crystal  space group  case  method  remark  result
Ni2Sn3  P6_3/mmc, #194  -  PBEsol+DMFT  -  long-time d-shell moment in the paramagnet (maximum over sites) 0.020 μ_B; largest instantaneous d-shell magnetic moment 0.956 μ_B; ratio of the quasiparticle effective mass to the band mass 1.156
TaW2Mo  P4mm  (110) surface, 9.0 Å film  r²SCAN  -  calculated band gap 0.00 eV
Fe2Co3Pt5  P4/mmm, #123  (110) facet, t_film = 7.6 Å  GGA-PBEsol  -  net spin moment 1.38 μ_B/atom
LaCoIrGe2  I-4m2, #119  -  LDA  -  D(E) averaged from about 0.4 eV below to about 0.4 eV above E_F 0.682 states/eV per atom
Sc6AlSn  P4/mmm, #123  point defect V_Sn^{0}, 32-atom simulation cell  r²SCAN  -  D(E) averaged from about 0.4 eV below to about 0.4 eV above E_F 1.470 states/eV per atom
Ca2AsI  R-3m  (11-20) surface, 4.3 Å film  r2SCAN+rVV10  -  calculated band gap 1.83 eV
Mg3TiRh4  P4/mmm, #123  point defect V_Mg^{0} (site 1 of 3), 32-atom simulation cell  GGA-PBEsol  -  D(E) averaged from about 0.4 eV below to about 0.4 eV above E_F 0.505 states/eV per atom
ordered Ga0.5Al0.5N  Pca2_1, #29  (100) facet, t_film = 13.6 Å  WC  -  calculated minimum direct band gap 2.343 eV
Zr6IrSn2  P-62m, #189  point defect Sb_Sn, 1/6 substitution  LDA  doubtful: it includes the strain energy of another functional's geometry  substitution energy -0.56 eV
RbKSe5  Cm  neutral Rb interstitial, 28-atom cell, from the pure elements  LDA  doubtful: it includes the strain energy of another functional's geometry  formation energy -0.89 eV
Ni6ZnAl8  R-3, #148  point defect Cu_Al (11-fold site), 1/16 substitution  HSE  -  D(E) averaged from about 0.4 eV below to about 0.4 eV above E_F 0.288 states/eV per atom
Ti6RhCu  I4/mmm, #139  (100) facet, t_film = 4.3 Å  GGA-PBEsol  -  D(E) averaged from about 0.2 eV below to about 0.2 eV above E_F 1.434 states/eV per atom
Ti3Ta3Si4  C2, #5  point defect V_Ti^{0} (site 2 of 2), 30-atom simulation cell  r²SCAN  -  D(E) averaged from about 0.4 eV below to about 0.4 eV above E_F 0.436 states/eV per atom
USb  Pm-3m  (110) surface, 15.6 Å film  GGA-PBEsol  -  net spin moment 1.44 μ_B/atom
CaAl2Te4  P4/nbm, #125  (100) facet, t_film = 4.0 Å  GAM  -  specific surface energy 0.14 J m-2
W5Al2C3  R-3m, #166  point defect Mo_W (site 3 of 3), 1/20 substitution  HSE  doubtful: the cells may differ in a second way, such as a distortion that only some of them made, so their differences needn't come from the stated change  substitution energy -0.90 eV